Simulation summary

Compound & System & Functional & Remark & Relative energy with respect to the ferroelectric Pca2_1 phase [meV per formula unit] \\
\hline
tetragonal (P42/nmc) HfO2 doped with W on 6.25% of the cation sites and charge-compensating vacancies on 3.12% of the cation sites & stress-free, one quasi-random Hf29W2O64 cell & HSE06 on r2SCAN+rVV10 geometries & the same calculation in r2SCAN+rVV10 missed its lab check; the tetragonal cell is distorted, and is tetragonal only on average & 16.5 \\